Computed values

We ran HSE06 hybrid DFT on an interstitial titanium atom in monoclinic ScAl7N8 (scandium aluminum nitride) (#8) (ordered alloy) (remark: a lower state may be missing; less sure for a partly filled d or f shell; a charge may not be stable; the host's gap may be too narrow; this method missed its lab check) and found that its (3-/0) thermodynamic transition level below the conduction band edge is 0.22 eV.
When the reaction MoI4* + SiI3* → MoI3* + SiI4* on Si-terminated hexagonal MoSi2(10-11) is calculated with harmonic transition-state theory on RPBE//rev-vdW-DF2 (remark: the surface itself rearranges), the log10 kb (s⁻¹ per site, unit coverages) at 300 °C is 3.9.
We ran r2SCAN+rVV10 with HSE06 band edges on Co on Al's site in Al2SbAs (P-4m2) (an ordered alloy) (remark: spin-orbit coupling matters here, and is left out; less sure for a partly filled d or f shell; this method missed its lab check) and found that its (-/0) thermodynamic transition level above the valence band edge is 0.55 eV and its (-/0) thermodynamic transition level below the conduction band edge is 0.78 eV.
We ran r2SCAN on HSE06 geometries on magnesium substituting for germanium in alpha-quartz GeO2 (#152) (defect charge -1, electron spin 1/2, point symmetry ~C2) and found that its N↑ − N↓ summed over all Ge atoms is -0.01 electrons, its N↑ − N↓ summed over all Mg atoms is -0.01 electrons and its N↑ − N↓ summed over all O atoms is 1.02 electrons.